| Crystal | Symmetry | Case | Functional | Remark | Result |
|---|---|---|---|---|---|
| La5ZrZn6Sn6 | P-31m | middle one of the dopant pairs | DFT-HSE06 | doubtful: it includes the strain energy of another functional's geometry | pairwise interaction energy ΔE_int (positive = repulsive) -0.297 eV |
| ZrGe5N8 | I-4 | neutral germanium vacancy (site 2 of 2), 28-atom supercell, referenced to the pure elements | DFT-HSE06 | doubtful: it includes the strain energy of another functional's geometry | formation energy E_f 6.4 eV |
| Mg5Zn | P4/mmm | - | DFT-r2SCAN | - | cell volume per atom 21 Å³ per atom |
| Cd4HgSeTe4 | P1 | - | SCAN | doubtful: it includes the strain energy of another functional's geometry | ΔE_mix vs. I-4 Cd5SeTe4 and I-4 Hg5SeTe4 4.959 meV atom⁻¹ |
| In2TeS4 | I4/m | - | PET-OMat-S (machine-learned potential) | - | incompressibility 14 GPa |
| CdCl2 | R-3m | two-dimensional (2D) nanosheet, 3 layers thick | DFT-r2SCAN | - | CBM depth below vacuum 4.0 eV |
| V2Pd5 | C2/c | (001) surface, slab thickness = 10.5 Å | DFT-PBEsol | - | electron work function 4.4 eV |
| Ga5Sb3Se3 | Pmm2 | - | DFT-PBEsol | - | isotropic shear modulus μ (Hill approximation) 18.57 GPa; isotropic Young's modulus in the Voigt–Reuss–Hill (VRH) scheme 47.21 GPa; highest phonon frequency at q = 0 for the cell used in the calculation 269.3 1/cm; νH 0.271; longitudinal sound velocity vl (polycrystalline) 3.375 km s⁻¹; S-wave velocity of the polycrystalline material 1.892 km s⁻¹ |
| YSc2Al6 | P6/mmm | - | HSE12s | - | DOS within ~0.2 eV of EF 0.323 states/eV per atom |
| La2ZnIrO6 | P2_1/c | (010) surface, slab thickness = 11.5 Å | PET-OMat-S (machine-learned potential) | - | surface formation energy 1.1 J m⁻² |
| CaMgZn2Al2 | P-3m1 | neutral magnesium vacancy, simulation box of 36 atoms | DFT-HSE06 | - | DOS within ~0.4 eV of EF 0.340 states/eV per atom |
| Ba2SrMgO | P4/mmm | calcium at the barium position, 1 of 12 replaced | DFT-PBEsol | - | DOS within ~0.4 eV of EF 0.776 states/eV per atom |
| La2Y2PtCu3 | Pmm2 | - | DFT-HSE06 | - | DOS within ~0.4 eV of EF 0.681 states/eV per atom; isotropic shear modulus μ (Hill approximation) 19.47 GPa; isotropic Young's modulus in the Voigt–Reuss–Hill (VRH) scheme 52.94 GPa; highest phonon frequency at q = 0 for the cell used in the calculation 151.6 1/cm; νH 0.359; longitudinal sound velocity vl (polycrystalline) 3.487 km s⁻¹ |
| La6In2Al | P-62m | (10-10) surface, 21.9 Å film | mBEEF | doubtful: it includes the strain energy of another functional's geometry | surface formation energy 0.8 J m⁻² |
| NbOBr2 | C2 | two-dimensional (2D) nanosheet, layer number N = 1 | DFT (LDA) | - | valence band maximum below the vacuum level 5.6 eV |
| TiTaMn | - | (110) film, about 11 Å thick, with V for the outermost Mn | DFT-r2SCAN | - | electron work function 4.9 eV |